Calculated properties

HSE06 predicts that a vacancy of Hf in HfZrO4 (Pc) (an ordered alloy, in its lowest form at each charge) (remark: not checked against measurements) has a ΔV$_{rel}$ (q = -4, E$_{F}$ = E$_{V}$) of 10.9 Å3, a relaxation volume ΔV$_{rel}$ of the -4 charge state, Fermi energy at the conduction band edge of 3.9 Å3, a sensitivity of the defect formation energy to biaxial tensile strain in the (001) plane, charge state -4, electron chemical potential at the VBM of -144 meV/% and a first derivative of the defect formation energy with respect to tensile strain, [100] uniaxial stress, q = -4, Fermi level pinned at the top of the valence band of 35 meV/%.
r2SCAN gives an O atom (bonded to 2 In, 1 Ga and 1 Zn; 3.27 Å from the defect) at interstitial H (charge -1; as a hydroxyl; nearest metals Ga at 2.6 Å, Ga at 2.6 Å, Zn at 3.1 Å, Zn at 3.1 Å and Zn at 3.2 Å) in amorphous InGaZnO4 (cooled at 3 K/ps) (remark: not checked against measurements; a learned potential made the glass; metals trap two of the electrons, and in HSE06 such forms are almost never as stable as charge +1; includes a lasting rearrangement of the glass; without the cell's charged background, about 0.2 eV higher per unit of positive charge; with the core hole its sign may differ) an initial-state contribution to the O 1s binding energy shift from the average over O atoms in the defect-free film of -0.39 eV and an O 1s binding energy shift in the initial-state approximation, relative to the same atom without the defect of 0.02 eV.
RPBE//rev-vdW-DF2 predicts that the reaction 5/2 Mo(s) + CH3OH(g) → Mo2C(s) + 1/2 MoO2(s) + 2 H2(g) (remark: not checked against measurements) has an E$_{elec}$(products) − E$_{elec}$(reactants) of -0.63 eV, a reaction free energy ΔG(T = 200 °C, p$_{i}$ = 1 bar for each gas) of -1.35 eV, a reaction free energy ΔG(T = 300 °C, p$_{i}$ = 1 bar for each gas) of -1.41 eV and a reaction free energy ΔG(T = 400 °C, p$_{i}$ = 1 bar for each gas) of -1.48 eV.
RPBE + Boltzmann transport gives Zr2Al (I4/mcm) (remark: the same calculation in r2SCAN missed its lab check; the mean free path is too short for Boltzmann transport to be reliable) an a-axis phonon-limited resistivity at 673 K of 144 μΩ cm, a phonon-limited electrical resistivity along c at 673 K of 89.8 μΩ cm and an orientationally averaged phonon-limited resistivity at 673 K of 120 μΩ cm.
HSE06 gives interstitial H in alpha-quartz SiO2 (P3221) (net spin 1 μB at charge 0 and 0 μB at charge -1) (remark: one charge is never the lowest (negative U)) a (0/-) CTL above the VBM of 4.68 eV and a (0/-) CTL below the CBM of 3.14 eV.
B2GP-PLYP-D3(BJ)//ωB97X-D3(BJ) gives electron-impact cracking of GeF(NH$_{2}$) gas to Ge(NH$_{2}$)⁺ + F + 2e⁻ (remark: not checked against measurements) a 0 K thermochemical threshold energy of 12.30 eV.
DD-PBE0 on HSE06 geometries predicts that the O$_{i}$-H$_{i}$ associate in o-HfO$_{2}$ (Pca2$_{1}$) (charge 0, spin 1/2, about C1 symmetry, nucleus: Hf with 7 O at 2.09 to 2.21 Å, 3.6 Å from the atom with the most spin) (remark: this charge is never the stable one; the electron may be partly the host's own; the isotropic part lacks core polarization) has an A$_{iso}$(¹⁷⁷Hf) of -10.9 MHz and a ¹⁷⁷Hf anisotropic hyperfine parameter b (A∥ = a + 2b) of 0.78 MHz.
transition-state theory on rev-vdW-DF2//r²SCAN+rVV10 (no better than guessing on published processes) gives the initial uptake of Mo(CO)6 after the inhibitor (dimethylamino)trimethylsilane (100 Pa; a full layer wherever it stays) on bare Mo(110) versus amorphous Si3N4 with 4.3 NH2 and 4.3 NH per nm² (precursor at 10 Pa) (remark: this method missed its lab check on sticking probabilities; first steps on ideal surfaces, not a film's selectivity; one patch of a glass that a learned potential made; the slab has a lower form; this approach missed its lab check on selectivity; uptake on Mo(110) is rough) a decadic logarithm of the uptake rate ratio r(Mo(110))/r(Si$_{3}$N$_{4}$) at 150 °C of 0.5, a decadic logarithm of the uptake rate ratio r(Mo(110))/r(Si$_{3}$N$_{4}$) at 250 °C of 0.1 and a decadic logarithm of the uptake rate ratio r(Mo(110))/r(Si$_{3}$N$_{4}$) at 350 °C of -0.1.
r²SCAN+rVV10 gives polar Pca2₁ HfO$_{2}$ containing Ba on 3.12% of cation sites together with compensating O-site vacancies on 1.56% of O sites (relaxed lattice parameters and positions (zero stress), one Hf$_{31}$BaO$_{63}$ SQS, no configurational averaging) an ε$_{r}$^S (static, mean) of 21.3, a static k value along the long a-axis at fixed strain of 19.2, a low-frequency dielectric constant along [010], clamped cell of 22.3 and a static dielectric constant along the polar c axis at fixed strain of 22.3.
ωB97M-V//ωB97X-D3(BJ) predicts that the reaction IrF(CO)$_{3}$(g) + e⁻ → IrF(CO)$_{2}$⁺(g) + CO(g) + 2e⁻ (remark: not checked against measurements) has a 0 K thermochemical threshold energy of 10.80 eV.
PBEsol predicts that perovskite-structured SrTiO$_{3}$ ((001) film clamped to the lattice of SrIrO3, space group Ima2, pseudocubic axes a ≤ b) (remark: not checked against measurements) has an a-axis lattice constant of 3.927 angstrom, a cell length b of 3.927 angstrom, a unit cell parameter c of 3.860 angstrom, a volume per f.u. of 59.53 Å3 and an average inter-octahedral bond angle at the shared anions of 169.6 deg.
r²SCAN-D4//ωB97X-D3(BJ) predicts that the gas-phase dissociative ionization e⁻ + ZrPhCl3 → ZrPhCl2⁺ (rearranged) + Cl + 2 e⁻ (remark: not checked against measurements) has a 0 K thermochemical threshold energy of 11.73 eV.